Calculated properties

## magnesium mercury zinc telluride (MgHgZn3Te5) in R3m
MACE-MPA-0 (machine-learned potential) results
bulk modulus: 41 GPa

## Cd6SSeTe4 in P3m1
GGA-PBEsol results
bulk modulus: 45 GPa

## FeAsS4 in C2/m
rVV10 results
remark: not the ground state
bulk modulus: 45 GPa

## Sr4Ir4TlCdSi2 in I4mm
GGA-PBEsol results
bulk modulus: 52 GPa